## amorphous In-Ga-Zn-O (In:Ga:Zn = 1:1:4), O atom (bonded to 1 In, 1 Ga and 1 Zn; 2.90 Å from the defect) at an O vacancy holding one H (charge +1; as H on metal; the missing O was bonded to 1 In and 2 Zn; nearest metals Zn at 1.8 Å, In at 2.0 Å, Zn at 3.0 Å, Zn at 3.1 Å and Ga at 3.1 Å)
r²SCAN results
remark: such values missed their lab check; a learned potential made the glass
C_Q(¹⁷O): 4.93 MHz
electric-field-gradient (EFG) asymmetry η: 0.29

## gas-phase dissociative ionization e⁻ + HfCl2(OMe) → HfCl(OMe) + Cl⁺ + 2 e⁻
CCSD(T)//ωB97X-D3(BJ) results
remark: not checked against measurements; the spin-orbit correction may lower a closed shell slightly too much
0 K thermochemical threshold energy: 17.88 eV

## aqueous oxidation of the Si-Si bond of SiF-Si across the dimer of a nine-atom cage cut from Si(100) and capped with H (a cluster model of silicon) by HO2⁻, 3 further explicit waters, etchant at 1 mol/L, multistep oxidation
ωB97M-V/SMD//B3LYP-D4 results
remark: this method missed its lab check; the change with temperature is unreliable
ΔG‡ at 80 °C (maximum rise in G from the reactants or any prior on- or off-path minimum): 53.7 kJ/mol
decadic logarithm of the Eyring–Polanyi rate per bond in s⁻¹ at 80 °C with etchant at 1 mol dm⁻³: 4.9

## single gas-phase pair of neutral Nb and Ru atoms, lowest electronic state found, head-on collision, by centre-of-mass energy
scalar-relativistic r²SCAN results
remark: not checked against measurements
classical turning point at 1 eV: 1.604 angstrom
classical turning point at 3 eV: 1.562 angstrom
classical turning point at 10 eV: 1.465 angstrom
classical turning point at 30 eV: 1.317 angstrom
classical turning point at 100 eV: 1.107 angstrom
classical turning point at 300 eV: 0.902 angstrom

## reaction Ta((CH3)3CN)(N(CH3)2)(NH2)* → Ta((CH3)3CN)(N(CH3)2)* + NH2* on N-terminated ε-TaN(10-11)
harmonic transition-state theory on r²SCAN+rVV10//rev-vdW-DF2 results
remark: the same calculation in rev-vdW-DF2 missed its lab check on barriers
log10 k$_{f}$(200 °C) in s⁻¹: 2.2
log10 k$_{f}$(300 °C) in s⁻¹: 4.1
log10 k$_{f}$(400 °C) in s⁻¹: 5.5
log10 of the site-normalized backward rate constant in s⁻¹ at unit coverages, 300 °C: 2.4

## gaseous TaO2I, name: iododioxotantalum
B2GP-PLYP-D3(BJ)//ωB97X-D3(BJ) results
remark: not checked against measurements; probably a little low, as the bonds to iodine come out too short
EA (vertical): 2.49 eV
E(neutral) − E(anion) at the anion's equilibrium geometry: 2.81 eV

## O-vacancy complex with 2 N in place of 2 neighboring O, near the interface between amorphous SiO$_{2}$ and the amorphous InGaZnO$_{4}$ beneath it, 0.8 Å into the amorphous InGaZnO4 from interface 1
HSE results
remark: one site in one model
net spin moment of the cell at charge +4: 0.00 Bohr magnetons

## monoclinic HfO$_{2}$ [P2$_{1}$/c, monoclinic], B$_\text{i}$ defect, charge +1, C1 symmetry, local vibrational mode: the 2nd highest of 2, an asymmetric O-B-O stretch
r²SCAN results
fraction of the mode's kinetic energy localized on the defect's B atom: 0.68
fraction of the mode's kinetic energy on one O atom 1.43 Å from the defect B atom: 0.20
fraction of the mode's kinetic energy on one O atom 1.41 Å from the defect B atom: 0.08

## Si, Ni$_\text{Si}$ defect, charge +1, spin 1/2, about C3v symmetry, nucleus: Si with 1 Ni at 2.28 Å and 3 Si at 2.36 Å, 2.28 Å from the atom with the most spin
DD-PBE0 on HSE06 geometries results
remark: sensitive to the k-mesh; the isotropic part lacks core polarization
isotropic hyperfine constant a(²⁹Si): -90.8 MHz
anisotropic ²⁹Si hyperfine constant b (A∥ = a + 2b): -26.0 MHz

## reaction Ni(tmeda)Cl2(g) + 2 SiH2Cl2(g) → NiSi(s) + tmeda(g) + SiCl2(g) + 4 HCl(g), tmeda: tetramethylethylenediamine
rev-vdW-DF2 results
remark: this method missed its lab check, putting depositions too far uphill
ΔE$_{elec}$ of reaction: 2.42 eV
reaction free energy at 200 °C with each gas at 1 bar: 0.11 eV
reaction free energy at 300 °C with each gas at 1 bar: -0.33 eV
reaction free energy at 400 °C with each gas at 1 bar: -0.76 eV

## amorphous In-Ga-Zn-O (In:Ga:Zn = 1:3:2), O atom (neighbours Zn at 1.94 Å (which has 4 O), In at 2.05 Å (6 O), Zn at 2.07 Å (6 O), Zn at 2.14 Å (5 O)), defect-free, quenched sample 2, 1 eV broadening, energy scale calibrated to ZnO's measured peak
LAK with a full core hole on r²SCAN geometries results
remark: such values missed their lab check; a learned potential made the glass
oxygen K-edge XAS onset (0.25 Mb cross-section threshold): 531.75 eV
E$_{centroid}$ (O K-edge XAS, 528–548 eV): 538.43 eV
X-ray absorption peak energy E$_{p}$ (O K edge, 1st of 2 peaks): 534.5 eV
hν at the 2nd of 2 O K-edge absorption maxima: 539.2 eV

## near-interfacial V_O in an amorphous ZrO$_{2}$/Al$_{2}$O$_{3}$ bilayer, both layers amorphous, 2.0 Å into the amorphous Al2O3 from interface 2, at a site bonded to 3 Al + 1 Zr
HSE results
remark: one site in one model; a metastable level; includes a wider rearrangement of the stack; not converged with the cell's size; a lower structure may be missing; this method missed its lab check
Fermi level above the amorphous ZrO$_{2}$ VBM at which charge states +2 and +1 have equal formation energy: 4.57 eV
separation between the amorphous ZrO$_{2}$ conduction-band edge and the +2/+1 trap level, E$_{C}$ − E$_{t}$: 0.50 eV
Fermi level above the amorphous Al$_{2}$O$_{3}$ VBM at which charge states +2 and +1 have equal formation energy: 4.23 eV
separation between the amorphous Al$_{2}$O$_{3}$ conduction-band edge and the +2/+1 trap level, E$_{C}$ − E$_{t}$: 1.20 eV

## C2H5 adsorbed on Al-terminated θ-CuAl2(001) precovered with 10.9 O per nm², 1.46 nm² cell
RPBE//rev-vdW-DF2 results
remark: the same calculation in rev-vdW-DF2 missed its lab check on clean surfaces; the surface itself rearranges; an adsorbed state may be short-lived; the layer has a lower arrangement that the search missed; may include a further rebuilding of the surface
reaction energy of formation from gaseous CH$_{4}$ and gaseous H$_{2}$: 1.17 eV
change in adsorption energy relative to the clean surface (positive = weaker binding): -0.19 eV

## amorphous Ga-Zn oxide (Ga:Zn = 1:1), O atom (bonded to 2 Ga and 1 Zn; 2.69 Å from the defect) at an O vacancy holding one H (charge -1; as H on metal; the missing O was bonded to 3 Ga; nearest metals Ga at 1.8 Å, Ga at 1.9 Å, Ga at 2.3 Å, Zn at 3.1 Å and Zn at 3.2 Å)
HSE06 on r²SCAN geometries results
remark: such values missed their lab check; a learned potential made the glass; metals trap two of the electrons, and in HSE06 such forms are almost never as stable as charge +1
C_Q(¹⁷O): 3.43 MHz

## P-substituted Ir(111) (one host atom replaced in the top layer)
RPBE on rescaled rev-vdW-DF2 geometries results
remark: the same calculation in rev-vdW-DF2 missed its lab check on pure metals
energy change on replacing one iridium atom with phosphorus drawn from gaseous PH$_{3}$ less 3/2 H$_{2}$, the removed atom going to solid iridium: -0.02 eV
energy of segregation from the corresponding site 4.4 Å deep to this site (negative if favorable): -1.47 eV

## gas-phase reaction Lu(NH2)3 → Lu(NH2)2 + NH2
ωB97M-V//PBE0-D3(BJ) in PySCF results
remark: not checked against measurements
bond dissociation energy at 298 K (as an enthalpy): 409.2 kJ/mol